First-principles data

bare (100) face of TiN, C atom (bonded to 3 H and C) of intact adsorbed BuSH, coverage = 0.86/nm2 by PBEsol ΔSCF on r2SCAN+rVV10 geometries (remark: not checked against measurements; the hole is probably overscreened in this small cell) -> core-level C 1s binding-energy shift (relative to C bonded to 3 H and C in gaseous BuSH, after adding the adsorbate-free surface's work function) -1.68 eV
a-InGaZnO (In:Ga:Zn = 3:1:2), In atom (bonded to 5 O at 2.06 to 2.23 Å), no defects, quench #3 by LAK on r2SCAN geometries (remark: such values missed their lab check, which had only other elements; a learned potential made the glass) -> ¹¹⁵In nuclear quadrupole coupling constant (C_Q) 190 MHz
C in the core of the Σ13 (431)[-111] STGB in FCC Cu, 1.02 solutes per nm² of boundary by r2SCAN (remark: this method missed its lab check) -> segregation energy at the most stable site, relative to the most stable site in bulk Cu (negative = bound) -0.85 eV
low-density a-InGaZnO4 model with ρ = 5.24 g·cm⁻³, O atom (bonded to 3 In; 3.32 Å from the defect) at interstitial H (charge +1; as a hydroxyl; nearest metals Ga at 2.5 Å, Zn at 2.7 Å, In at 2.9 Å, Ga at 3.0 Å and In at 3.0 Å) by LAK on r2SCAN geometries (remark: such values missed their lab check; a learned potential made the glass) -> NQCC C_Q for ¹⁷O 4.98 MHz
monoclinic HfO2, substitutional Br impurity at the O site, 3-fold Hf-coordinated O site, mean distance 2.08 Å, total magnetic moment 0 μB for q = +1 and 1 μB for q = 0 by r2SCAN + one-dimensional multiphonon theory with HSE06 coupling (remark: from an extrapolated curve; near or past the s-wave limit, so it only shows fast capture; such values missed their lab check badly, and real capture can be far faster) -> direct nonradiative multiphonon electron capture cross section at T = 300 K, initial charge state +1 1.1e-13 cm²
AlN(10-10), with one F on each top Al and one H on each top N, band of the antisymmetric Al-N stretch of NH bonded to three Al (mixed with the skeletal bend at NH bonded to three Al; skeletal bend at Al bonded to F and three N; 7 modes per cell), 0.9 nm² cell by r2SCAN+rVV10 -> harmonic freq. (intensity-weighted avg.) 656 1/cm, harmonic frequency with H replaced by D 614 1/cm
MnP-structured NiSi(010) on both sides of 15.8 O atoms per square nanometre, listed in order from bottom to top, close-packed rows aligned in plane by r2SCAN + Landauer transport (remark: this method missed its lab check on sharp joins of pure metals; an idealized interface; a lower structure may exist) -> RA 46.6 fΩ m², mean electron reflection probability 96.3 %, Landauer conductance per unit cross-sectional area 0.02066 ×10¹⁵ S/m²
non-crystalline In-Ga oxide of metal composition In:Ga = 1:2, In atom (neighbours O at 2.07, 2.10, 2.16, 2.21, 2.41 and 2.47 Å; nearest metal Ga at 2.88 Å; 4.02 Å from the defect) at an O vacancy (charge +1; the missing O was bonded to 1 In and 2 Ga; nearest metals Ga at 1.7 Å, In at 2.1 Å, Ga at 2.5 Å, In at 3.1 Å and Ga at 3.6 Å) by LAK on r2SCAN geometries (remark: a learned potential made the glass; this form is never the stable one in HSE06) -> integrated s spin density within the atom's PAW sphere 0.004 electrons, atomic p spin population (PAW sphere) 0.001 electrons, local d spin magnetization in the PAW sphere 0.001 electrons